formula  symmetry  case  method  remark  result
CH2C(O)CHC(CH2)O(ads) → CH2C(O)CHC(CH)O(ads) + H(ads) on the Pt(111) surface  -  -  optB88-vdW//rev-vdW-DF2  the same calculation in rev-vdW-DF2 missed its lab check  activation energy from the adsorbed reactant 0.93 eV
isolated Cu adatom on one Nb layer pseudomorphic with Mo(110)  -  -  transition-state theory on PBEsol with r2SCAN+rVV10's prefactor  not checked against measurements; the added element's arrangement is assumed  surface-diffusion hop rate per path, lowest-barrier direction, 25 °C 4.2e+07 s⁻¹; surface-diffusion hop rate per path, lowest-barrier direction, 100 °C 3.3e+08 s⁻¹; surface-diffusion hop rate per path, lowest-barrier direction, 250 °C 3.5e+09 s⁻¹; surface-diffusion hop rate per path, lowest-barrier direction, 400 °C 1.3e+10 s⁻¹
CH3C(CH2)NH2(ads) → CH3C(CH2)NH(ads) + H(ads) on the Cu(111) surface  -  -  RPBE//rev-vdW-DF2  -  activation energy from the adsorbed reactant 1.36 eV; apparent activation barrier, referenced to the gas-phase reactant 1.41 eV
anatase TiO2  I41/amd, no. 141  nitrogen-on-oxygen substitution (N_{O}), charge +2, spin 1/2, about Cs symmetry, nucleus: O with 1 N at 1.37 Å and 2 Ti at 1.96 to 2.09 Å, 1.37 Å from the atom with the most spin  PBEsol on HSE06 geometries  this charge is never the stable one  isotropic hyperfine parameter a for ¹⁷O -13.2 MHz; b(¹⁷O) in A∥ = a + 2b -48.2 MHz; oxygen-17 quadrupole coupling constant (QCC) -9.21 MHz; integrated spin magnetization in the atom's Voronoi volume 0.278 electrons
Mg-Si co-doped wurtzite AlN with 16.7% Mg and 16.7% Si on the cation sites  -  (0001)-oriented film at 0% biaxial strain, single Al32Mg8Si8N48 special quasirandom structure  r2SCAN  not checked against measurements  κ⊥ (static, perpendicular to c, fixed strain) 8.11; εzz (static, z ∥ c) at constant strain 9.41
hydrogen-terminated Ge(110) surface  -  reaction Si3H8(g) + H* → SiH3* + Si2H6(g) (exchange with a surface group; the two bonds swap partners) at a surface Ge atom, cell cross-section 1.36 nm² parallel to the surface  RPBE//r2SCAN+rVV10  not checked against measurements; a lower path may exist  surface reaction barrier from the adsorbed reactant, E_act 2.24 eV; transition state energy with respect to the isolated reactants 2.48 eV; reverse barrier height with respect to the products in their adsorbed state 2.33 eV; energetic span δE, max(Ej − Ei) with state j after state i, desorption included 2.48 eV
S substituting for one Al atom at a depth of 4.3 Å in Al/Rh-terminated RhAl(110)  -  -  rev-vdW-DF2  -  height h of S above the top atoms of the bare surface -4.06 Å; Δr(S) relative to the lattice site 0.25 Å; d_min(S–Rh) 2.32 Å; net Bader charge of S -0.33 e; maximum atomic displacement d_max in the host 0.08 Å
adsorbate-free CoSi2(111) cut to expose an intact Si-Co-Si sandwich layer  -  surface Si atom (bonded to 3 Co, and to O of the adsorbate; level with the adsorbate-free surface's top heavy atom) beside intact adsorbed NO, at a coverage of 0.91/nm²  RPBE ΔSCF on r2SCAN+rVV10 geometries  its lab check passed, but had no case like this  binding energy of the Si 2p3/2 photoemission line (zero at the Fermi level, calibrated using one measured line) 99.56 eV; Si 2p3/2 core-level shift with respect to the substrate line 0.06 eV
amorphous In-Zn oxide (In:Zn = 1:1)  -  Zn atom (bonded to 4 O; 3.22 Å from the defect) at interstitial H (charge -1; as H on metal; nearest metals Zn at 1.7 Å, In at 1.9 Å, Zn at 2.5 Å, Zn at 3.2 Å and In at 3.3 Å)  r2SCAN  not checked against measurements; a learned potential made the glass; usually not the lowest form at this charge; without the cell's charged background, about 0.2 eV higher per unit of positive charge; with the core hole its sign may differ  Zn 1s binding energy shift without final-state effects, relative to the Zn average in the defect-free film -0.04 eV; initial-state contribution to the Zn 1s binding energy shift, referenced to the same atom with no defect present 0.06 eV
gaseous [CuH]2  -  name: copper monohydride dimer  ωB97M-V without VV10//ωB97X-D3(BJ)  -  total dipole moment 6.06 D
activated complex of the gas-phase reaction in which Si2H6 silylates SiH3N(CH3)2 to yield CH3N(CH3)SiH2SiH3 and SiH4  -  on the singlet surface  ωB97X-D3(BJ)  -  r(Si–H) for the bond being broken 1.65 Å; MBO of the breaking Si–H bond 0.48; d(Si–Si) of the breaking bond 2.52 Å; Mayer bond-order index for the dissociating Si-Si bond 0.57; Si–Si bond-forming distance 2.59 Å; Mayer bond order for the newly forming silicon–silicon bond 0.45
Os  P63/mmc, no. 194  coherent twin boundary on (10-12)  r2SCAN  not checked against measurements  planar fault energy 1318 mJ/m²
amorphous-state HfF4  -  top Hf atom (originally bonded to 6 F) carrying 4 I (the surface has 4 F fewer), simulation cell with a 1.39 nm² cross-section parallel to the surface  r2SCAN+rVV10  a state may be metastable; one site of one small amorphous model  atomic charge of Hf from Bader analysis 2.28 e; Σq_Bader over the ligands -1.95 e; displacement of the Hf atom away from the surface 0.66 Å; shortest bond distance from the Hf atom to the surface 2.13 Å; no. of Hf-surface bonds left 2
AlF* + H* → Al* + HF* on the Al-terminated Al3Ta(110) surface  -  -  RPBE//rev-vdW-DF2  a lower path, on which other bonds change too, may exist  activation energy relative to the separately adsorbed reactants 1.61 eV
Si3Ge (P-4m2) with P on 6.25% of the Ge sites (7.5×10²⁰ cm⁻³)  -  ordered alloy, periodic array of neutral dopants, at the undoped r2SCAN lattice, no spin-orbit coupling  TASK on r2SCAN geometries  not checked against measurements  impurity scattering potential for electrons (rms matrix element times cell volume) at q = 0.57 Å⁻¹ and 0.21 eV from the conduction band edge 3 eV Å³
Σ25(430)[001] symmetric tilt GB in fcc Rh  -  -  RPBE  the same calculation in r2SCAN missed its lab check  specific grain boundary energy 1.274 J/m2